Computed values

| crystal | space group | system | theory | result |
|---|---|---|---|---|
| L10 AuCu | P4/mmm | under uniaxial strain of +2% in the [100] direction, other dimensions fixed | PET-OMAD-S (machine-learned potential) | lowest optical phonon at the zone centre (negative if imaginary) 137.7 cm⁻¹ |
| Ni2CuAl3 | Cmmm | at 10 GPa | PET-OMat-S (machine-learned potential) | lowest optical phonon at the zone centre (negative if imaginary) 86.86 cm⁻¹ |
| BeZn4S4Te | R3m | uniaxial [11-20] strain of -3.6% | GGA-PBEsol | lowest optical phonon at the zone centre (negative if imaginary) 33.56 cm⁻¹ |
| Sb2ScAlO6 | R3m | +2.25% shear strain between [1-100] and [0001] | GGA-PBEsol | lowest optical phonon at the zone centre (negative if imaginary) 42.94 cm⁻¹; mean electronic relative permittivity 5.111; long-wavelength refractive index (mean over directions) 2.261 |